Computed values

When LaAgSi (space group I41md) is calculated with r²SCAN+SOC, the volume is 23.8 Å³ per atom.
When TlInTeS4 (space group I-4) is calculated with DFT (r2SCAN), the energy of formation is -0.32 eV per atom.